crystal, case, theory, remark, result
amorphous indium gallium zinc oxide with an atomic ratio of In:Ga:Zn = 1:4:1, O atom (of those within 4 Å) whose 1s level changes most at an O vacancy (charge 0), r2SCAN with a full core hole, such values missed their lab check; a learned potential made the glass; some sites may ionize in a larger cell; some sites include a lasting rearrangement of the glass, "variability (1 SD) of the shift in the intensity-weighted mean energy of the O K-edge absorption across 32 sites 0.21 eV; shift of the O K-edge absorption centroid relative to the same atom without the defect, mean over the 8 sites bonded to 3 Ga -0.01 eV; first-moment (centroid) shift ΔE of the O K-edge absorption versus the same atom in the defect-free host, mean for the 8 sites coordinated to 1 In and 2 Ga -0.19 eV; O K-edge XANES centre-of-gravity shift relative to the defect-free host at the same atom, averaged over the 3 sites coordinated by 1 In, 1 Ga and 1 Zn 0.06 eV"
amorphous In-Ga-Zn oxide (In:Ga:Zn = 1:3:2), O atom (of those within 4 Å) whose 1s level changes most at an O vacancy (charge 0), r2SCAN with a full core hole, such values missed their lab check; a learned potential made the glass; some sites include a lasting rearrangement of the glass, "variability (1 SD) of the shift in the intensity-weighted mean energy of the O K-edge absorption across 32 sites 0.21 eV; first-moment (centroid) shift ΔE of the O K-edge absorption versus the same atom in the defect-free host, mean for the 10 sites coordinated to 2 Ga and 1 Zn 0.12 eV; first-moment (centroid) shift ΔE of the O K-edge absorption versus the same atom in the defect-free host, mean for the 5 sites coordinated to 1 Ga and 3 Zn 0.06 eV; O K-edge XANES centre-of-gravity shift relative to the defect-free host at the same atom, averaged over the 4 sites coordinated by 1 In, 2 Ga and 1 Zn -0.05 eV; O K-edge XANES centre-of-gravity shift relative to the defect-free host at the same atom, averaged over the 3 sites coordinated by 1 In, 1 Ga and 1 Zn 0.10 eV"
amorphous indium gallium zinc oxide with an atomic ratio of In:Ga:Zn = 3:2:1, O atom (of those within 4 Å) whose 1s level changes most at an O vacancy (charge 0), r2SCAN with a full core hole, such values missed their lab check; a learned potential made the glass; some sites may ionize in a larger cell; some sites aren't minima in HSE06; some sites include a lasting rearrangement of the glass, "variability (1 SD) of the shift in the intensity-weighted mean energy of the O K-edge absorption across 32 sites 0.24 eV; first-moment (centroid) shift ΔE of the O K-edge absorption versus the same atom in the defect-free host, mean for the 7 sites coordinated to 2 In and 1 Ga 0.04 eV; shift of the O K-edge absorption centroid relative to the same atom without the defect, mean over the 3 sites bonded to 3 In -0.06 eV; O K-edge XANES centre-of-gravity shift relative to the defect-free host at the same atom, averaged over the 7 sites coordinated by 1 In, 1 Ga and 1 Zn -0.01 eV"